| formula | symmetry | functional | density of states within about 0.4 eV of the Fermi level [states/eV per atom] | highest zone-centre vibration of the computed cell [cm⁻¹] | energy of mixing from Mg2IrCu3 and Hg2IrCu3 in the R-3m structure [meV/atom] |
|---|---|---|---|---|---|
| MgHgIrCu3 | R3m | HSE | 0.302 | 304.2 | -36.41 |